Calculated properties

Within transition-state theory on ωB97M-V//r2SCAN+rVV10, HfCl4 adsorbed on α-cristobalite SiO2(101) slab terminated with chlorine at 4.9 atoms/nm² (slab cell with a surface area of 1.63 nm²) (remark: not checked against measurements) is found to have a log10 of the rate constant of molecular desorption in s⁻¹ (150 °C) of 12.5. (cyclopentadienyl)trimethoxohafnium adsorbed on a full inhibitor layer of bis(dimethylamino)dimethylsilane (bound by SiMe2(NMe2)2 → SiC4H12N* + C2H6N*; 1.3 per nm²) on clean (110) facet of W (slab cell with a surface area of 1.48 nm²) was studied in transition-state theory on r2SCAN+rVV10 (remark: not checked against measurements; with estimated vibrations), where its log10 of the rate constant of molecular desorption in s⁻¹ (150 °C) equals 11.8.